Computed values

Compound  Symmetry  Case  Theory  Remark  Result
low-density a-InGaZnO4 (ρ = 5.24 g/cm³)  -  H atom (neighbours Zn at 1.75 Å (which has 2 O), In at 1.90 Å (3 O); nearest O at 2.53 and 2.93 Å) at an O vacancy holding one H (charge 0; as H on metal; the missing O was bonded to 2 In, 1 Ga and 1 Zn; nearest metals Zn at 1.7 Å, Ga at 1.9 Å, In at 2.3 Å, In at 2.6 Å and In at 3.9 Å)  r²SCAN  a learned potential made the glass; this form is never the stable one in HSE06  l = 0 component of the spin population in the atom's PAW augmentation sphere 0.032 electrons
hexagonal La2O3  P-3m1  Si on La's site next to Zr on La's site, charge +1, spin 1/2, about Cs symmetry, nucleus: Si with 4 O at 1.64 to 1.70 Å, 1 Zr at 3.09 Å and 2 La at 3.23 Å, part of the defect, 3.09 Å from the atom with the most spin  r2SCAN on HSE06 geometries  this charge is never the stable one; the isotropic part lacks core polarization  isotropic HFCC of ²⁹Si -38.8 MHz; A_dip(²⁹Si) (A∥ = A_iso + 2A_dip) -0.40 MHz
Ir  Fm-3m  (111) cleavage through a layer of substitutional La on Ir sites, 3.91 La per nm² or 1 per 4 primitive cells of the plane, neutral cell, cut between atomic planes 2.22 Å apart  RPBE on rescaled r2SCAN geometries  the same calculation in r2SCAN missed its lab check; may be of another magnetic state  segregation energy per La atom from the bulk to the relaxed fracture surface (negative for an embrittler) -3.77 eV; change in relaxed work of separation ΔW_sep/W_sep,0 relative to the pure crystal -55.6 %
alpha-GeSe  Pnma  Gd on Ge's site  r2SCAN+rVV10 with HSE06 band edges + a hydrogenic model with r2SCAN's band mass  this method missed its lab check; 4f levels left out  transition level ε(1+/0) measured from the VBM 1.35 eV; donor ionization energy (1+/0) 0.01 eV
wurtzite AlN  P63mc  Mg on Al's site next to a vacancy of Al, charge -1, spin 3/2, about Cs symmetry, nucleus: N with 2 Al at 1.83 Å and 1 Mg at 2.02 Å, with the most spin  r2SCAN on HSE06 geometries  in a test radical the isotropic part was over 25% off the all-electron value  ¹⁴N Fermi contact hyperfine constant 17.2 MHz; axial part b of the ¹⁴N hyperfine interaction (A∥ = a_iso + 2b) 11.7 MHz
amorphous 2:1:3 indium-gallium-zinc oxide  -  O atom (neighbours Zn at 1.94 Å (which has 5 O), Zn at 2.01 Å (4 O), In at 2.21 Å (6 O), In at 2.21 Å (5 O); 3.73 Å from the defect) at an O vacancy (charge 0; the missing O was bonded to 1 Ga and 3 Zn; nearest metals Ga at 1.6 Å, Zn at 1.7 Å, Zn at 1.9 Å, Zn at 2.4 Å and Zn at 3.4 Å)  LAK with a full core hole on r2SCAN geometries  such values missed their lab check; a learned potential made the glass  oxygen K-edge absorption threshold shift ΔE relative to the same atom in the absence of the defect -0.48 eV; ΔE_centroid (O K-edge XAS, relative to the same atom without the defect) 0.09 eV
α-cristobalite SiO2(101) with 4.9 single silanols per nm²  -  Ga atom (bonded to 4 Cl) of intact adsorbed Ga2Cl6, coverage 0.61 per nm²  HSE06 ΔSCF on r2SCAN+rVV10 geometries  its lab check passed, but had no case like this; partly dissociated, with a bond stretched by over 18%; its calibration, in a metal, may not carry over  Ga 2p3/2 binding energy (referenced to the vacuum level of the adsorbate-free surface, calibrated to one measured line) 1124.86 eV
TiC  Fm-3m  gallium interstitial migration  r²SCAN  not checked against measurements  activation energy for migration in three dimensions 2.87 eV; highest saddle-point energy along the Ga diffusion path relative to bulk Ga 9.15 eV; relative energy of the true interstitial configuration, referenced to the most stable configuration with the atom on a host site 0.84 eV; Em for the direct interstitial mechanism, solute never residing on a host site 2.02 eV
VN  P-6m2  interstitial Be  r²SCAN  not checked against measurements; a structure wasn't relaxed in its final electronic state  heat of solution of Be from bulk beryllium 1.96 eV
a-SiO2/a-InGaZnO4 stack  -  O atom (bonded to 1 H at 1.01 Å, 2 In at 2.12 to 2.19 Å and 1 W at 2.37 Å; bonded to the added H and W; 6.0 Å into the amorphous InGaZnO4 from the other interface) at W on Ga's site with added H (charge +3; spin moment 1 μB; 6.8 Å into the amorphous InGaZnO4 from the interface) in a stack  HSE06 ΔSCF  atoms' shifts narrowly missed their lab check; one small model of the interface; the mean of any spin-split line; includes a wider rearrangement of the stack; an unsure alignment  O 1s CLS vs. the same atom with the defect absent 2.44 eV
Ce-doped ZnO (P63mc, 2.78% of Zn sites substituted, 1.2×10²¹ cm⁻³)  -  periodic array of neutral dopants, at the undoped r2SCAN lattice, site symmetry m, no spin-orbit coupling  LAK on r2SCAN geometries  the same calculation in HSE06 missed its lab check; another form is close in energy, and other methods may prefer it  computed carrier-induced bandgap shift at matched electron density (undoped host, uniform neutralising background) -0.009 eV; increase in the optical gap ΔEg,opt (undoped host, equal electron density in jellium) 1.313 eV; optical effective mass for the same electron doping modelled by a uniform neutralising background instead of dopants 0.469 mₑ; unscreened plasma frequency of the undoped host with the same number of electrons in a jellium background 1.86 eV
fully NH-covered TiN(111), with NH on the N sites that continue the bulk lattice  -  surface Ti atom (bonded to 3 N, and to 2 F of the adsorbate; 1.0 Å above the adsorbate-free surface's top heavy atom) beside reacted ClF3 (split into ClF2 (on Ti) and F (on Ti)), coverage 1.08 per nm²  RPBE ΔSCF on r2SCAN+rVV10 geometries  its lab check passed, but had no case like this; an idealized termination; other products may be lower  Ti 2p3/2 binding energy shift relative to the substrate peak 1.25 eV